Simulation summary

Pb3Na6P4S16 (R3m); r2SCAN shifted to the HSE06 gap + spin-orbit coupling; long-wavelength index of refraction: 2.33; electronic part of the relative permittivity (εel): 5.42; optical constant n at 589 nm: 2.48; long-wavelength birefringence: 0.071; birefringence at 589 nm: 0.096; Abbe coefficient: 11